Formula	Case	Method	Remark	Infrared intensity (per cell, field normal to the surface) [km/mol]
Q³ α-cristobalite SiO2(101) surface (4.9 SiOH nm⁻²)	band of the Si-O stretch of OH bonded to Si (mixed with the motion of the slab's own bonds; the lower in wavenumber of 2 such; one mode per cell) at the reacting site before the step O-HfCl3* + MeNH2 → O-HfCl2(NHMe)* + HCl (earlier: HfCl4 binds at O-H and loses Cl as HCl), cell area 1.6 nm²	r2SCAN+rVV10	not checked against measurements	38